| Crystal | Symmetry | System | Theory | Remark | Result |
|---|---|---|---|---|---|
| YAuAgGa | Imm2 | - | r²SCAN | - | average DOS within approximately ±0.4 eV of the Fermi level 0.342 states/eV per atom; highest Γ-point phonon frequency of the simulation cell 178.5 1/cm |
| PdAlO2 | R-3m, No. 166 | - | SevenNet-0 (machine-learned potential) | - | softest optical mode frequency at q = 0 (negative if unstable) 110.2 1/cm |
| GeS2 | I-42d, No. 122 | under an applied pressure of 4 GPa | evGW@r2SCAN | - | calculated minimum direct band gap 3.987 eV |
| Zn2InGa | P4/mmm | - | LDA | - | E_form 0.13 eV/atom |
| Sc2Ag2AlIn | Pm, No. 6 | - | r²SCAN | - | a-axis lattice constant 4.622 Å; b-axis lattice constant 3.213 Å; lattice parameter c 4.628 Å; density ρ 6.239 g/cm3; average nearest-neighbour interatomic distance 2.813 Å; mean In–neighbor distance (3 nearest neighbors) 2.671 Å |
| MgBeSi2As4 | I-4, No. 82 | - | PBEsol | - | volume 21.0 Å³ per atom |
| Y6C2NO3 | C2/m | at 4 GPa | r2SCAN+SOC | - | average DOS within approximately ±0.4 eV of the Fermi level 0.131 states/eV per atom |
| Ta2CrFe | Fm-3m, No. 225 | (001) in-plane biaxial strain of +2% | r²SCAN | - | average DOS within approximately ±0.2 eV of the Fermi level 0.292 states/eV per atom; Fermi velocity averaged over the Fermi surface 3.896 10⁵ m/s; E_strain 18.58 meV atom⁻¹; average in-plane stress (σ_xx + σ_yy)/2 (tensile > 0) 10.02 GPa |
| FrYSe2 | R-3m | +0.8% uniaxial strain along [11-20] | PBEsol | without LO-TO splitting | top zone-centre optical mode 199 1/cm |
| TaNi | P4/mmm, No. 123 | - | optB88-vdW | - | average DOS within approximately ±0.2 eV of the Fermi level 0.974 states/eV per atom; Fermi velocity averaged over the Fermi surface 4.584 10⁵ m/s; Drude plasma energy ħω_p averaged over directions 6.517 eV; Drude ħω_p (ab-plane component) 6.594 eV; ω_p ∥ c 6.359 eV; direction-averaged ρλ 5.980 10⁻¹⁶ Ω m² |
| Mo4Al | I4/m, No. 87 | - | r²SCAN | - | E_form -0.13 eV/atom |
| Y3InN | Pm-3m, No. 221 | - | PET-OMAD-S (machine-learned potential) | - | isotropic Poisson ratio (VRH) 0.204; polycrystalline P-wave velocity 5.333 km s⁻¹; isotropic aggregate V_S 3.252 km s⁻¹; θ_D from elastic constants 384.2 K |
| KVI3 | P6_3/mmc, No. 194 | - | HSE06 | not the ground state | net magnetization 0.60 μ_B/atom |
| PdAl | P213 | +0.75% shear strain between [110] and [001] | MS-PBEl | - | average DOS within approximately ±0.2 eV of the Fermi level 0.261 states/eV per atom |
| Zn6S5Te | Cm | +2% uniaxial strain along [010] | HSE06 | - | volume 21.5 Å³ per atom |
| CrB-type YSi | Cmcm, No. 63 | -0.8% strain applied along the [100] axis | PBEsol | without LO-TO splitting | top zone-centre optical mode 349 1/cm |
| ScIn2N3 | P3m1, No. 156 | (0001) in-plane biaxial strain of -1% | PBEsol | - | calculated minimum direct band gap 0.756 eV |
| VO3 | P6_322, No. 182 | - | MN15-L | - | average DOS within approximately ±0.2 eV of the Fermi level 0.304 states/eV per atom; spin polarisation near the Fermi level -100 %; highest spin moment of any atom 0.542 Bohr magnetons |
| YInW2O8 | P-3m1, No. 164 | - | PBEsol | - | volume 19.1 Å³ per atom |
| Sc2Ti4C3 | C2/m, No. 12 | lattice parameters set to Zr4Sc2C3 values | HSE06 | - | softest optical mode frequency at q = 0 (negative if unstable) 148.4 1/cm |
| InAl3PSb3 | R3m, No. 160 | -2% strain applied along the [11-20] axis | HSE06 | - | lattice parameter c 42.32 Å; density ρ 4.379 g/cm3; average nearest-neighbour interatomic distance 2.565 Å; min. P–1NN distance 2.364 Å; largest P–ligand distance in the first coordination shell 2.614 Å; average Poisson strain 0.491 % |
| AuSnSb | Pmn2_1, No. 31 | - | r²SCAN | - | average DOS within approximately ±0.2 eV of the Fermi level 0.366 states/eV per atom; Drude plasma energy ħω_p averaged over directions 4.692 eV; direction-averaged ρλ 17.42 10⁻¹⁶ Ω m² |
| AgPN2 | I-42d | - | PBEsol | - | calculated bandgap 1.97 eV |
| MgGeBi2 | I-42d, No. 122 | - | N12 | - | volume 34.5 Å³ per atom |
| BaCaNb2B8 | Immm | - | r²SCAN | - | average DOS within approximately ±0.4 eV of the Fermi level 0.264 states/eV per atom; highest Γ-point phonon frequency of the simulation cell 798.1 1/cm; energy relative to the composition-weighted average of CaNbB4 and BaNbB4 in their P6/mmm forms 48.59 meV atom⁻¹ |
| TiSnS4 | P3m1, No. 156 | - | rVV10 | - | harmonic average of the effective mass of holes over crystal directions 0.798 m0 |
| MgCdZn2S4 | P-42m, No. 111 | (001) in-plane biaxial strain of +2% | DD-r2SCANH | - | calculated minimum direct band gap 3.680 eV |
| Hf2SnPbO8 | C2, No. 5 | - | MACE-MPA-0 (machine-learned potential) | doubtful | θ_D from elastic constants 298.3 K |
| Na2CsNbO4 | I-42m, No. 121 | (001) in-plane biaxial strain of -1% | r2SCAN+D3(BJ) | - | calculated minimum direct band gap 4.592 eV |
| CaCdH2O2F2 | Pm, No. 6 | - | SevenNet-0 (machine-learned potential) | - | volume 12.4 Å³ per atom |
| Hf3Ru2Fe | P4/mmm | - | MACE-MPA-0 (machine-learned potential) | - | B_0 184 GPa |
| Pd6Au2Mg3Cd | I4mm, No. 107 | lattice parameters set to Pd6Au2Zn3Cd values | SevenNet-0 (machine-learned potential) | doubtful: it relaxed to a cell whose proportions differ from the given one's by over 8%; without LO-TO splitting | top zone-centre optical mode 280 1/cm |